First-principles data

* Cu(111) on Nb2C(01−12) (anti-CdI2 structure): r2SCAN+rVV10 interfacial cleavage energy 3.25 J m⁻², adhesion work (no more than twice the surface energy of the metal) 3.25 J m⁻², wetting angle θ 41 degrees, equilibrium interfacial distance d0 1.85 Å
* Pd(111) deposited on Li2O(111) (antifluorite structure): r2SCAN+rVV10 (remark: this method failed a lab check: a work of adhesion's change between two substrates) interfacial cleavage energy 0.83 J m⁻², adhesion work (no more than twice the surface energy of the metal) 0.83 J m⁻², wetting angle θ 124 degrees
* MgV2O6(001) on top of SrMg2Sb2(0001): r2SCAN+rVV10 work of separation (WoS) 1.25 J m⁻², shortest interatomic distance across the interface 1.99 Å, interfacial dipole energy 0.26 eV
* Ni2Si(001) on top of GaAsO4(01-12): r2SCAN+rVV10 (remark: this method failed a lab check: work of separation) work of separation (WoS) 1.26 J m⁻²